Simulation summary

Calculations on CH3C(C)C(C)CH* + O* → CH2C(C)C(C)CH* + OH* on Ru(10-11) with rev-vdW-DF2 (remark: this method missed its lab check; the barrier may be too low, as DFT didn't follow the whole path) yield an activation energy Ea (reference: reactants adsorbed separately) of 1.26 eV.